Calculated properties

Task: estimate the v2-sregTM result for AgGa<sub>3</sub>As<sub>2</sub>Te<sub>2</sub> (P-4m2) (remark: doubtful: the gap is so narrow that the bands may be inverted).
Answer: m<sub>h</sub>* (harmonic average over directions) 0.083 m0

Task: estimate the PBEsol result for NaGeP (R3m).
Answer: m<sub>h</sub>* (harmonic average over directions) 0.439 m0, VRH shear modulus G 27.53 GPa, VRH-averaged elastic modulus E 67.97 GPa, C<sub>11</sub> 110.5 GPa and C<sub>12</sub> 23.28 GPa

Task: estimate the PBEsol result for KAsS2 (P-3m1).
Answer: m<sub>h</sub>* (harmonic average over directions) 0.880 m0, VRH shear modulus G 29.15 GPa, VRH-averaged elastic modulus E 73.16 GPa, C<sub>11</sub> 90.73 GPa and C<sub>12</sub> 29.82 GPa

Task: estimate the GAM result for BaRaSe<sub>2</sub> (P4/mmm) (1/1 SL).
Answer: m<sub>h</sub>* (harmonic average over directions) 0.519 m0

Task: estimate the PBEsol result for Ag<sub>2</sub>AuTlTiS<sub>4</sub> (P-42m).
Answer: m<sub>h</sub>* (harmonic average over directions) 0.578 m0, VRH shear modulus G 7.80 GPa, VRH-averaged elastic modulus E 22.18 GPa, highest Gamma-point phonon wavenumber of the calculated cell 393.9 cm^-1, ν<sub>H</sub> 0.422 and isotropic aggregate V<sub>P</sub> 3.100 km/s

Q: What does HSE06+D3(BJ) give for Se<sub>4</sub>I<sub>4</sub>BrCl<sub>3</sub> (P1)?
A: The m<sub>h</sub>* (harmonic average over directions) is 0.788 m0, the VRH shear modulus G is 4.41 GPa, the VRH-averaged elastic modulus E is 11.57 GPa, the highest Gamma-point phonon wavenumber of the calculated cell is 384.6 cm^-1, the excess enthalpy over a mechanical mixture of P1 SeICl and P1 SeIBr is 0.179 meV atom⁻¹ and the ν<sub>H</sub> is 0.312.

Q: What does PBEsol give for GaAlN2 (P3m1)?
A: The m<sub>h</sub>* (harmonic average over directions) is 0.681 m0, the VRH shear modulus G is 112.1 GPa, the VRH-averaged elastic modulus E is 282.4 GPa, the C<sub>11</sub> is 361.7 GPa and the C<sub>12</sub> is 133.1 GPa.

Task: estimate the LDA result for Mg<sub>3</sub>CdO<sub>4</sub> (C2/m).
Answer: m<sub>h</sub>* (harmonic average over directions) 1.209 m0

Q: What does HLE17 give for Cu4TiTe4 (I-42m)?
A: The m<sub>h</sub>* (harmonic average over directions) is 0.827 m0.

Q: What does PBEsol give for AgBO2 (Cc)?
A: The m<sub>h</sub>* (harmonic average over directions) is 0.912 m0, the VRH shear modulus G is 11.69 GPa, the VRH-averaged elastic modulus E is 30.52 GPa, the ν<sub>H</sub> is 0.305 and the isotropic aggregate V<sub>P</sub> is 3.082 km/s.

Task: estimate the HSE06 result for K2InScS4 (P-3m1) (remark: doubtful).
Answer: m<sub>h</sub>* (harmonic average over directions) 0.583 m0

Task: estimate the r2SCAN result for Cs<sub>3</sub>H<sub>2</sub>F (P-3m1).
Answer: m<sub>h</sub>* (harmonic average over directions) 1.685 m0

Task: estimate the PBEsol result for Rb<sub>2</sub>TlPO<sub>4</sub> (Imm2) (remark: doubtful).
Answer: m<sub>h</sub>* (harmonic average over directions) 1.596 m0

Q: What does r2SCAN give for Ga4Al2Sb3As3 (P-4m2)?
A: The m<sub>h</sub>* (harmonic average over directions) is 0.118 m0.

Task: estimate the LDA result for Ge2AsPSe2 (P-1) (remark: doubtful: the gap is so narrow that the bands may be inverted).
Answer: m<sub>h</sub>* (harmonic average over directions) 0.490 m0

Q: What does PBEsol give for Cs<sub>6</sub>OTeS (P3m1) (remark: doubtful)?
A: The m<sub>h</sub>* (harmonic average over directions) is 1.236 m0.

Task: estimate the PBEsol result for GaAl<sub>5</sub>P<sub>5</sub>As (Cm).
Answer: m<sub>h</sub>* (harmonic average over directions) 0.330 m0, VRH shear modulus G 45.57 GPa, VRH-averaged elastic modulus E 115.8 GPa, ν<sub>H</sub> 0.270 and empirically estimated Vickers hardness 6.881 GPa

Q: What does r2SCAN give for Be<sub>3</sub>Zn<sub>3</sub>Te<sub>4</sub>Se<sub>2</sub> (P1)?
A: The m<sub>h</sub>* (harmonic average over directions) is 0.322 m0, the highest Gamma-point phonon wavenumber of the calculated cell is 472.1 cm^-1 and the excess enthalpy over a mechanical mixture of R3m BeZnTe<sub>2</sub> and R3m BeZnSe<sub>2</sub> is 18.22 meV atom⁻¹.

Q: What does HSE06+D3(BJ) give for RaAlInBr6 (R3)?
A: The m<sub>h</sub>* (harmonic average over directions) is 2.261 m0, the C<sub>11</sub> is 14.54 GPa, the C<sub>12</sub> is 7.07 GPa, the C<sub>13</sub> is 4.71 GPa, the C<sub>33</sub> is 19.69 GPa and the C<sub>44</sub> is 3.38 GPa.

Q: What does optB88-vdW give for sodium tetrahydroaluminate (Cmcm) (remark: doubtful)?
A: The m<sub>h</sub>* (harmonic average over directions) is 1.563 m0.

Q: What does r²SCAN-L give for H<sub>6</sub>S<sub>2</sub>IBr (R3m)?
A: The m<sub>h</sub>* (harmonic average over directions) is 1.040 m0.

Task: estimate the r2SCAN result for Cd3Zn2Se2Te3 (R3m).
Answer: m<sub>h</sub>* (harmonic average over directions) 0.263 m0

Q: What does r²SCAN+rVV10 give for ZnZrO3 (R-3) (remark: doubtful)?
A: The m<sub>h</sub>* (harmonic average over directions) is 1.679 m0.

Q: What does PBEsol give for Na<sub>4</sub>GaI<sub>3</sub>Cl<sub>2</sub> (Cm)?
A: The m<sub>h</sub>* (harmonic average over directions) is 2.113 m0, the VRH shear modulus G is 9.90 GPa, the VRH-averaged elastic modulus E is 25.36 GPa, the highest Gamma-point phonon wavenumber of the calculated cell is 172.6 cm^-1, the excess enthalpy over a mechanical mixture of C2/m Na<sub>4</sub>GaI<sub>5</sub> and C2/m Na<sub>4</sub>GaCl<sub>5</sub> is 24.55 meV atom⁻¹ and the ν<sub>H</sub> is 0.281.

Task: estimate the MS0 result for FrScTe<sub>2</sub> (P6<sub>3</sub>/mmc).
Answer: m<sub>h</sub>* (harmonic average over directions) 0.414 m0

Q: What does PBEsol give for CdHgBe2Te4 (P3m1)?
A: The m<sub>h</sub>* (harmonic average over directions) is 0.184 m0, the VRH shear modulus G is 19.86 GPa, the VRH-averaged elastic modulus E is 52.25 GPa, the C<sub>11</sub> is 69.34 GPa and the C<sub>12</sub> is 30.64 GPa.

Q: What does r2SCAN give for BaMoSe<sub>4</sub> (I4<sub>1</sub>/a)?
A: The m<sub>h</sub>* (harmonic average over directions) is 1.004 m0.

Q: What does PBEsol give for K<sub>2</sub>SCl<sub>4</sub>I<sub>2</sub> (I4/m) (remark: doubtful)?
A: The m<sub>h</sub>* (harmonic average over directions) is 1.349 m0.

Q: What does TM give for Sn<sub>3</sub>PtS<sub>6</sub>Se<sub>2</sub> (P3m1)?
A: The m<sub>h</sub>* (harmonic average over directions) is 1.650 m0.

Task: estimate the mTASK result for SnSi<sub>5</sub>C<sub>6</sub> (P3m1).
Answer: m<sub>h</sub>* (harmonic average over directions) 0.553 m0

Task: estimate the LDA result for AgAl<sub>2</sub>S<sub>3</sub>I (Cm) (remark: doubtful).
Answer: m<sub>h</sub>* (harmonic average over directions) 0.953 m0

Task: estimate the optPBE-vdW result for Na<sub>2</sub>Mg<sub>2</sub>SbBi (P4mm).
Answer: m<sub>h</sub>* (harmonic average over directions) 0.360 m0